Computed values

r2SCAN ΔSCF on r2SCAN+rVV10 geometries predicts that a C atom (bonded to H and 2 C, and to Si of the surface) of intact adsorbed pyridine on clean 4H-SiC(11-20) surface (coverage 0.93 per nm²) has a C 1s binding energy (referenced to the vacuum level of the adsorbate-free surface, calibrated to one measured line) of 289.18 eV, a C 1s chemical shift referenced to the substrate's own C 1s line of 1.37 eV, a C 1s BE shift from the substrate line (initial-state part only) of 0.57 eV and a final-state contribution to the C 1s core-level shift relative to the substrate peak of 0.80 eV.
rev-vdW-DF2 gives an ordered monolayer of the sulfonic acid C8H18O3S (R-SO3H → RSO3* + H*, R = octyl, H* on a surface anion) on bare wurtzite ZnO(10-10) (2.39 molecules per nm², 2 per cell) (remark: this kind of calculation missed its lab check) a molecular layer thickness, taken as the vertical distance from the uncoated surface's top atom to the layer's top atom, H not counted of 7.6 Å.
RPBE//rev-vdW-DF2 predicts that the reaction MoCp2Cl2(g) + 5/4 (CH3)2NNH2(g) → Mo(s) + 7/4 CpH(g) + 5/4 CH3NCH2(g) + 5/4 HCN(g) + 2 HCl(g) (remark: this method missed its lab check, putting depositions too far uphill) has a ZPE-uncorrected reaction energy (electronic energies only) of 2.07 eV, a ΔG at 200 °C with each gas at 1 bar of -1.56 eV, a ΔG at 300 °C with each gas at 1 bar of -2.21 eV and a ΔG at 400 °C with each gas at 1 bar of -2.86 eV.
TASK gives oxygen interstitial near the heterointerface of an amorphous HfO2 film on amorphous SiO2 (4.0 Å into the amorphous SiO2 from interface 1, bonded to 2 O at charge +2, bonded to 3 Hf at charge -2) (remark: one site in one model; a metastable level in HSE06; the defect moves or rebonds away from this site; its depth differs with its charge; the same calculation in HSE06 missed its lab check) a 0/-1 trap level above the valence band edge of amorphous HfO2 of 0.97 eV.
LAK ΔSCF on r2SCAN geometries gives an O atom (neighbours Ga at 1.85 Å (which has 4 O), Ga at 1.89 Å (4 O), Ga at 1.89 Å (4 O)) in In-Ga-O in the amorphous phase (In:Ga at. ratio 1:5) (defect-free, quenched sample 4) (remark: not checked against measurements; a learned potential made the glass) a ΔEB(O 1s) with respect to the pristine-film O average of 0.38 eV.
r2SCAN with a full core hole gives an O atom (neighbours Ga at 1.88 Å (which has 4 O), Zn at 1.92 Å (4 O), Zn at 2.05 Å (4 O), Zn at 2.18 Å (5 O)) in Ga-Zn-O in the amorphous phase (Ga:Zn at. ratio 1:2) (defect-free, quenched sample 1, 1 eV broadening, energy scale calibrated to ZnO's measured peak) (remark: such values missed their lab check; a learned potential made the glass) a X-ray absorption onset E_onset at the O K edge (0.25 Mb criterion) of 532.16 eV, an absorption-weighted mean photon energy ⟨E⟩ at the O K edge from 528 to 548 eV of 538.73 eV, an O K-edge XANES peak energy (peak 1 of 3) of 534.0 eV, an O K-edge XAS peak position (peak 2 of 3) of 537.3 eV and an O K-edge absorption peak energy (3rd of 3 peaks) of 540.0 eV.
r2SCAN+rVV10 predicts that a free-standing (0001) film of 6 cation layers cut from wurtzite (P63mc) GaN (2×2 cell, with 4 × (F⁻ added on the positive face and H⁺ added on the negative face) per 35 Å² cell) (remark: not checked against measurements; the relaxation didn't fully converge; unsure, as the film's gap is nearly or fully closed in r2SCAN+rVV10; includes the effect of the field from its faces' net charge) has a surface excess energy per unit area relative to the parent crystal and gaseous HF at 0 K, averaged over both sides of 0.309 J/m2, an energy above the bulk hexagonal wurtzite phase (P63mc) plus free HF at 0 K of 56.4 meV per cation and a HF adsorption energy per pair of charges placed on the faces, relative to the clean slab (negative if exothermic) of -3.506 eV.
RPBE ΔSCF on r2SCAN+rVV10 geometries gives a surface Pt atom (bonded to 9 Pt, and to C of the adsorbate; 0.1 Å above the adsorbate-free surface's top heavy atom; one of 5 alike) beside the adsorbed product of the step W(CO)5* → W(CO)4* + CO* (earlier: W(CO)6 dissociates at its bond to CO) on bare Pt(111) (coverage 0.94 per nm²) (remark: its lab check passed, but had no case like this; the program warned about the relaxation's electronic state; the product may have lower forms) a Pt 4f7/2 core-level binding energy relative to EF (calibrated against one experimental peak) of 71.16 eV and a Pt 4f7/2 chemical shift referenced to the substrate's own Pt 4f7/2 line of 0.10 eV.
r2SCAN+rVV10 predicts that an N atom (in C16H41HfN4; bonded to H, 2 C and Hf) of reacted Hf(NEt2)4 (turned into C16H41HfN4 (with H from the slab, on O)) on amorphous Al2O3 with 7.2 OH per nm² (coverage 0.45 per nm²) (remark: one small patch, and a learned potential made the glass; the surface is metastable, as it has a lower form; other products may be lower) has a r(N-H) of 1.02 Å, a distance from N to its nearest bonded C neighbour of 1.47 Å, a length of the longest nitrogen–carbon bond of 1.48 Å, a r(N-Hf) of 2.52 Å and a height z (z = 0 at the top heavy atom of the adsorbate-free surface) of 1.2 Å.
r2SCAN on r2SCAN+rVV10 geometries gives an N atom (bonded to 2 C and Ti; one of 2 alike) of intact adsorbed Ti(NMe2)4 on bare monoclinic ZrO2(-111) (coverage 0.75 per nm²) a ground-state q_Bader(N) of -1.22 e, a Bader charge of N with the core hole (hole charge included) of -1.18 e, an increase in the adsorbate's Bader electron population with the core hole (an overestimate of the charge transfer) of 0.22 and a range of initial-state N 1s core-level shifts among like atoms (max − min) of 0.27 eV.
LAK on r2SCAN geometries predicts that Ga-substituted ZnTe (F-43m, Zn-site dopant fraction 6.25%, dopant concentration 1.1×10²¹ cm⁻³) (periodic array of neutral dopants, at the undoped r2SCAN+rVV10 lattice, no spin-orbit coupling) (remark: not checked against measurements; its carriers are neither clearly free nor bound) has a computed band center of the majority-spin Ga s states within the gap relative to E_VBM of 1.62 eV, a computed onset of the majority-spin Ga s-derived gap state above the VBM of 1.38 eV, a computed top of the majority-spin Ga s level in the gap above the valence band edge of 1.70 eV, a filling of the majority-spin gallium s level in the gap of 100 % and an on-site Ga contribution to the majority-channel Ga s state in the forbidden gap of 30 %.
r2SCAN+rVV10 predicts that the band of the rock of CH3 bonded to N (the highest in wavenumber of 3 such; one mode per cell) at the reacting site before the step SiMe3* → SiMe2* + Me* (earlier: SiMe3(NMe2) dissociates at its bond to NMe2) on clean Ru(0001) surface (1.0 nm² cell) (remark: such values missed their lab check in r2SCAN+rVV10) has a harmonic frequency of 1206 cm-1 and an ω_harm (D in place of H) of 1058 cm-1.